Calculated properties

amorphous SiO$_{2}$ surface with an OH density of 4.1 nm⁻², reaction O-H* + MoOCl4 → O-MoOCl3* + HCl at a full inhibitor layer of trimethoxy(propyl)silane (bound by Si(nPr)(OMe)3 + H* → SiC5H13O2* + CH4O; 2.8 per nm²), A = 1.45 nm² per cell by r²SCAN+rVV10 (remark: not checked against measurements; one patch of a glass that a learned potential made; the slab has a lower form) → transition-state energy (relative to the separated reactants) 2.42 eV, activation barrier (from the adsorbed state) 2.95 eV, shift of the transition-state energy by the inhibitor (inhibited less uninhibited surface, each at its best site) 2.86 eV, reaction energy (from the separated reactants to the adsorbed products) 2.00 eV, reaction energy (from the separated reactants to the separated products) 1.21 eV